LDA gives a neutral Ga vacancy (site 1 of 2) in InGa2Al2P5 in Cm (30-atom cell, from the pure elements) (remark: doubtful: it includes the strain energy of another functional's geometry) a formation energy of 4.73 eV.
PET-MAD-S 1.6 (machine-learned potential) predicts that LuH2O2Cl (010) in P2_1/m (3.5 Å film) has a surface energy of 0.36 J/m².
r2SCAN+rVV10 gives a free-standing 2D crystal of VMn3Te8 in R-3m (1 layer) a mean distance to the nearest neighbour of 2.697 Å, a height between the outermost atoms of 3.199 Å and a lattice constant a of 7.553 Å.
r2SCAN predicts that Sn substituting for Si (site 3 of 3) in Y2Ir3PtSi4 in C222 (1 in 12) has a substitution energy of 1.53 eV.
PBEsol gives VRh8 in I4/mmm a theoretical band gap of 0.00 eV.
PET-OMat-S (machine-learned potential) gives Pd3RhNi4As2P2 in I4mm a volume of 13.4 Å³ per atom.
r2SCAN+SOC gives HfAs (001) in Cmcm (17.5 Å film) a work function of 3.28 eV.
HSE06 gives MgScHfFe (110) in P4mm (6.5 Å film) (remark: doubtful) a density of states within about 0.2 eV of the Fermi level of 0.657 states/eV per atom.
r2SCAN+SOC gives Y2Sc2Ge2N (100) in I4/mmm (10.6 Å film) a density of states within about 0.2 eV of the Fermi level of 0.468 states/eV per atom.
r2SCAN predicts that a Fe-for-In substitution in rocksalt InP in Fm-3m (6.25% Fe) has a lattice constant a of 5.465 Å, a mean distance from the doped site to its 6 nearest neighbours of 2.317 Å and a change in volume per atom of -1.520 %.
r2SCAN predicts that AgAu3Al4O8 in Imm2 has an energy of mixing from AgAlO2 and AuAlO2 in the P63/mmc structure of -8.661 meV/atom.
PBEsol+DMFT gives N substituting for O (next to 1 Fe) in K2NaFeO3 in Cmme (1 in 12) a largest lasting moment of a d shell in the paramagnet of 4.637 μB and a largest instantaneous moment of a d shell of 4.670 μB.
HSE06 gives RaCd2As2 (11-20) in P-3m1 (4.5 Å film) a surface energy of 0.49 J/m².
LAK gives NbAl8 in C2/m (middle pair) (remark: doubtful: it includes the strain energy of another functional's geometry) an interaction energy of the pair (negative for attraction) of -0.007 eV.
MS-PBEl predicts that HfFeP (100) in Pnma (6.2 Å film) (remark: doubtful: it includes the strain energy of another functional's geometry) has a surface energy of 2.43 J/m².
PBEsol predicts that an In-for-Au substitution in Ca2PtAu in P4/mmm (1 in 8) has a density of states within about 0.4 eV of the Fermi level of 0.431 states/eV per atom.
PET-OMat-S (machine-learned potential) predicts that Sr2Ca2MgCdP4 in Cm has a shear modulus (Hill average) of 29.25 GPa, a Young's modulus (Hill average) of 71.92 GPa, a highest zone-centre vibration of the computed cell of 328.6 cm⁻¹, an energy of mixing from SrCaMgP2 and SrCaCdP2 in the Cmc21 structure of -0.062 meV/atom, a Poisson's ratio (Hill average) of 0.229 and a longitudinal speed of sound in a polycrystal of 4.954 km/s.
PET-MAD-S 1.6 (machine-learned potential) gives a neutral P vacancy in In4Al2P3As3 in R3 (24-atom cell, from the pure elements) a formation energy of 3.17 eV.
r2SCAN predicts that the (10-10) surface of In3SbTe2 in P-3m1 (7.5 Å film) has a theoretical band gap of 0.46 eV.
PBEsol gives MgMnZn6 (010) in Amm2 (4.1 Å film) a work function of 4.16 eV.
PBEsol+SOC gives U2RuC2 (001) in I4/mmm (18.5 Å film) a density of states within about 0.2 eV of the Fermi level of 1.838 states/eV per atom, a largest spin moment on one atom of 0.904 μB and a largest orbital moment on one atom, in size of 1.005 μB.
r2SCAN+rVV10 gives neutral antisite Cu on the Te sublattice in YCu2Bi2Te2O4 in I4/mmm (33-atom cell, from the pure elements) (remark: doubtful: it includes the strain energy of another functional's geometry) a formation energy of 2.53 eV.
PBEsol predicts that a neutral Cs vacancy in Cs2PtH4 in P4_2/mnm (28-atom cell) has a net spin moment of the cell of 0.999 μB and a largest spin moment on one atom of 0.187 μB.
r2SCAN predicts that Mg2Cd2Te3Se in C2 has a hole mass (harmonic mean over directions) of 0.371 m_e, a shear modulus (Hill average) of 14.37 GPa, a Young's modulus (Hill average) of 38.63 GPa, an energy of mixing from MgCdSe2 and MgCdTe2 in the I-42d structure of 7.956 meV/atom, a Poisson's ratio (Hill average) of 0.344 and a longitudinal speed of sound in a polycrystal of 3.593 km/s.
HSE06 gives SrCaZr2N4 in Imma a formation energy of -1.22 eV per atom.
r2SCAN+rVV10 gives SrMgLaIn (110) in F-43m (8.4 Å film) a density of states within about 0.2 eV of the Fermi level of 0.775 states/eV per atom.
HSE06 gives the (11-20) surface of BaSrNCl in R3m (3.9 Å film) an ionization potential of 2.94 eV.
WC gives Cs2Rb2Na8AsP3 in Fmm2 (remark: doubtful: it includes the strain energy of another functional's geometry) a formation energy of -0.31 eV per atom.
r2SCAN predicts that Zr2InAl in I-4m2 has a density of states within about 0.2 eV of the Fermi level of 0.496 states/eV per atom and a mean Fermi velocity of 3.243 10⁵ m/s.
r2SCAN+D3(BJ)-ATM gives MoO2 (111) in Fm-3m (8.5 Å film) a largest spin moment on one atom of 1.429 μB.
PBEsol predicts that the (100) surface of Ta3As in I-4 (12.9 Å film) has a work function of 3.82 eV.
HISS predicts that neutral antisite Hf on the Y sublattice in Y2HfIr3 in P4/mmm (24-atom cell) has a density of states within about 0.4 eV of the Fermi level of 0.312 states/eV per atom.